1. amorphous HfO2 with 6.7 OH groups/nm², surface Hf atom (bonded to 6 O, and to Se of the adsorbate; 3.3 Å below the adsorbate-free surface's top heavy atom) beside intact adsorbed H2Se, θ = 0.84 nm⁻²: HSE06 ΔSCF on r2SCAN+rVV10 geometries (remark: its lab check passed, but had no case like this; one small patch, and a learned potential made the glass; less sure for a transition metal in a compound) Hf 4f7/2 CLS relative to the substrate component 0.25 eV